Calculated properties

At the DFT-PBEsol level, In2K2La5Te6 (space group P-3m1) shows a shear modulus of 21 GPa and a Young's modulus of 53 GPa.
According to DFT (r2SCAN), S16V11 (space group P-1) has a shear modulus of 57 GPa and a Young's modulus of 137 GPa.
At the DFT (r2SCAN) level, Co3NiSi4 (space group P2_1) shows a shear modulus of 118 GPa and a Young's modulus of 304 GPa.
According to r2SCAN+rVV10, CeThO4 (space group P-3m1) has a shear modulus of 77 GPa and a Young's modulus of 202 GPa.
According to DFT (r2SCAN), Mn5Si (space group C2/m) has a shear modulus of 81 GPa and a Young's modulus of 196 GPa.
At the r2SCAN+rVV10 level, Br6Na2Pa (space group Pnnm) shows a shear modulus of 8 GPa and a Young's modulus of 21 GPa.
According to DFT (r2SCAN), Co3Al2Si (space group P-3m1) has a shear modulus of 118 GPa and a Young's modulus of 298 GPa.
According to DFT (r2SCAN), AlAsBeCs2O8Ti (space group Pc) has a shear modulus of 24 GPa and a Young's modulus of 61 GPa.